bismuthyl fluoride (P2_13) | a fit to the RPA's screening (on r²SCAN's bands) | screening parameter: 1.27 Å⁻¹
boron thiophosphate (P-42c) | a fit to the RPA's screening (on r²SCAN's bands) | screening parameter: 1.26 Å⁻¹
niobium dioxide fluoride (P4_2/m) | a fit to the RPA's screening (on r²SCAN's bands) | screening parameter: 1.21 Å⁻¹
AcS2 (C2/m) | a fit to the RPA's screening (on r²SCAN's bands) | screening parameter: 1.28 Å⁻¹
LaF3 (P-3m1) | a fit to the RPA's screening (on r²SCAN's bands) | screening parameter: 1.37 Å⁻¹
ScAlB2O6 (C2/c) | a fit to the RPA's screening (on r²SCAN's bands) | screening parameter: 1.53 Å⁻¹
strontium carbonate (Cmcm) | a fit to the RPA's screening (on r²SCAN's bands) | screening parameter: 1.33 Å⁻¹
bismuth sesquioxide (P3_121) | a fit to the RPA's screening (on r²SCAN's bands) | screening parameter: 1.23 Å⁻¹
Al3B7O12N2 (P3m1) | a fit to the RPA's screening (on r²SCAN's bands) | screening parameter: 1.52 Å⁻¹
tricalcium dinitride (R32) | a fit to the RPA's screening (on r²SCAN's bands) | screening parameter: 1.27 Å⁻¹
ZnBe2Si3N6 (C2) | a fit to the RPA's screening (on r²SCAN's bands) | screening parameter: 1.48 Å⁻¹
GeO2 (Pa-3) | a fit to the RPA's screening (on r²SCAN's bands) | screening parameter: 1.55 Å⁻¹